Simulation summary

unmodified molybdenum (110), ordered monolayer of the sulfonic acid C18H38O3S (R-SO3H → RSO3* + ½ H2, R = octadecyl), 3.58 × 10¹⁴ molecules/cm², 1 per cell by r2SCAN+rVV10 on rev-vdW-DF2 geometries (remark: this kind of calculation missed its lab check; such changes were mostly too negative) => work function shift relative to the uncoated surface -2.82 eV
C2H4* → 2 CH2* on Al-terminated RuAl(100) by r2SCAN+rVV10//rev-vdW-DF2 (remark: the same calculation in rev-vdW-DF2 missed its lab check) => ETS − EIS, with the adsorbed reactant as initial state 2.28 eV, transition-state energy relative to the gas-phase reactant 1.46 eV
an O vacancy near the interface of amorphous SiO2 on amorphous InGaZnO4 (model 2), 5.2 Å into the amorphous InGaZnO4 from interface 1, at a site bonded to 1 Ga + 1 In + 2 Zn by HSE06 (remark: one site in one model; a metastable level; the glass itself may hold the carrier; not converged with the cell's size; this method missed its lab check) => +1/0 CTL referenced to the VBM of amorphous InGaZnO4 2.04 eV, conduction band minimum of amorphous InGaZnO4 minus the (+1/0) charge transition level 0.58 eV, +1/0 CTL referenced to the VBM of amorphous SiO2 3.49 eV, conduction band minimum of amorphous SiO2 minus the (+1/0) charge transition level 3.98 eV
gas-phase dissociation tBu-dad⁺ → (CH3)3CNCHCNC(CH3)3⁺ + H, parent molecule: 1,4-di-tert-butyl-1,4-diazabutadiene by ωB97M-V//ωB97X-D3(BJ) (remark: not checked against measurements; the ion is at best metastable) => ΔE of dissociation at 0 K 1.23 eV